DFT results

crystal, symmetry, functional, remark, ω_max(Γ) [1/cm]
MnCo2Pb, Fm-3m, HSEsol, doubtful; without LO-TO splitting, 212
Ti2V2CN3, Pm, GGA-PBEsol, without LO-TO splitting, 741